| crystal | space group | functional | lowest zone-centre optic mode frequency (negative when imaginary) [cm-1] |
|---|---|---|---|
| As2 B2 In3 P3 | #44 | MACE-MPA-0 (machine-learned potential) | 37.70 |